First-principles data

According to r2SCAN+SOC, mobile electrons in orthorhombic Sn2MgO5 [#63] has a Seebeck coefficient at 900 K and a carrier concentration of 1e+18 cm⁻³ of -483 uV/K, a Seebeck coefficient at 900 K and a carrier concentration of 1e+19 cm⁻³ of -288 uV/K and a Seebeck coefficient at 900 K and a carrier concentration of 1e+20 cm⁻³ of -118 uV/K.

At the r2SCAN+SOC level, holes in LiYbBi [Pnma] (remark: The undoped crystal's own electrons and holes change the coefficient by 10 μV/K or more up to 10²¹ per cm³ at 300 K, up to 10²¹ at 600 K and up to 10²¹ at 900 K, and the second set's often at heavier doping and lower temperature too. Those values, of which some even have their sign reversed, hang on the overlap, and on giving electrons and holes the same relaxation time. r2SCAN can close a real gap; The holes are so heavy that they may hop rather than move in bands, which the calculation assumes) shows a Seebeck coefficient at 900 K and a carrier concentration of 1e+18 cm⁻³ of -72 uV/K, a Seebeck coefficient at 900 K and a carrier concentration of 1e+19 cm⁻³ of -72 uV/K, a Seebeck coefficient at 900 K and a carrier concentration of 1e+20 cm⁻³ of -73 uV/K and a Seebeck coefficient at 900 K and a carrier concentration of 1e+21 cm⁻³ of -80 uV/K.

According to r2SCAN+SOC, mobile electrons in orthorhombic Ba3SiO [#74] (remark: The undoped crystal's own electrons and holes change the coefficient by 10 μV/K or more up to 10¹⁸ per cm³ at 300 K, up to 10¹⁹ at 600 K and up to 10²⁰ at 900 K, and the second set's often at heavier doping and lower temperature too. Those values hang on the gap, and on giving electrons and holes the same relaxation time. r2SCAN usually makes a gap too narrow. HSE06 gives these bands a gap of 0.34 eV) has a Seebeck coefficient at 900 K and a carrier concentration of 1e+18 cm⁻³ of -11 uV/K, a Seebeck coefficient at 900 K and a carrier concentration of 1e+19 cm⁻³ of -72 uV/K, a Seebeck coefficient at 900 K and a carrier concentration of 1e+20 cm⁻³ of -206 uV/K and a Seebeck coefficient at 900 K and a carrier concentration of 1e+21 cm⁻³ of -97 uV/K.

At the HSE06+SOC level, holes in antiperovskite Sr3PbO [Pm-3m] shows a Seebeck coefficient at 900 K and a carrier concentration of 1e+18 cm⁻³ of 46 uV/K, a Seebeck coefficient at 900 K and a carrier concentration of 1e+19 cm⁻³ of 71 uV/K and a Seebeck coefficient at 900 K and a carrier concentration of 1e+20 cm⁻³ of 99 uV/K.

According to HSE06+SOC, mobile electrons in monoclinic ordered CaSe0.2S0.8 [#12] has a Seebeck coefficient at 900 K and a carrier concentration of 1e+18 cm⁻³ of -638 uV/K, a Seebeck coefficient at 900 K and a carrier concentration of 1e+19 cm⁻³ of -440 uV/K, a Seebeck coefficient at 900 K and a carrier concentration of 1e+20 cm⁻³ of -248 uV/K and a Seebeck coefficient at 900 K and a carrier concentration of 1e+21 cm⁻³ of -86 uV/K.

At the HSE06+SOC level, valence-band holes in rhombohedral Li4NCl [#166] shows a Seebeck coefficient at 900 K and a carrier concentration of 1e+18 cm⁻³ of 755 uV/K, a Seebeck coefficient at 900 K and a carrier concentration of 1e+19 cm⁻³ of 557 uV/K, a Seebeck coefficient at 900 K and a carrier concentration of 1e+20 cm⁻³ of 358 uV/K and a Seebeck coefficient at 900 K and a carrier concentration of 1e+21 cm⁻³ of 162 uV/K.

According to HSE06+SOC, mobile electrons in monoclinic ordered Sr0.5Ca0.5O2 [#5] has a Seebeck coefficient at 900 K and a carrier concentration of 1e+18 cm⁻³ of -748 uV/K, a Seebeck coefficient at 900 K and a carrier concentration of 1e+19 cm⁻³ of -550 uV/K, a Seebeck coefficient at 900 K and a carrier concentration of 1e+20 cm⁻³ of -352 uV/K and a Seebeck coefficient at 900 K and a carrier concentration of 1e+21 cm⁻³ of -164 uV/K.

At the HSE06+SOC level, mobile electrons in rhombohedral PbTi4P6O24 [#148] (remark: The electrons are so heavy that they may hop rather than move in bands, which the calculation assumes) shows a Seebeck coefficient at 900 K and a carrier concentration of 1e+18 cm⁻³ of -909 uV/K, a Seebeck coefficient at 900 K and a carrier concentration of 1e+19 cm⁻³ of -710 uV/K, a Seebeck coefficient at 900 K and a carrier concentration of 1e+20 cm⁻³ of -512 uV/K and a Seebeck coefficient at 900 K and a carrier concentration of 1e+21 cm⁻³ of -313 uV/K.